Simulation summary

Within Boltzmann equation in r2SCAN, BaSr3O4 (space group Cmmm) is found to have a relative coherence contribution to the lattice thermal conductivity at room temperature (BTE, r2SCAN) of 7.00 %, a lattice thermal conductivity anisotropy ratio κ_max/κ_min at room temperature (BTE, r2SCAN) of 1.26, a r2SCAN BTE phonon thermal conductivity κph in the direction of poorest heat conduction at room temperature of 3.82 W m-1 K-1, a ⟨Γ/ω⟩ (phonon BTE, r2SCAN, 300 K) of 4.30 % and a Tr(κL)/3 (r2SCAN, T = 300 K) of 4.29 W m-1 K-1.
Ni₃InGe₂ (space group P6/mmm) was studied in DFT-r2SCAN, where its energy width of the hyperbolic regime equals 0.00 eV, its C* (CIE L*C*h) equals 21, its lightness L* equals 80, its CIELAB a* equals -1, its CIELAB b* equals 21 and its minimum plasma energy over polarizations equals 3.36 eV.